DFT results

At the r2SCAN level, TaRhAuZn (space group I-4m2) shows a V/N of 15 A^3/atom.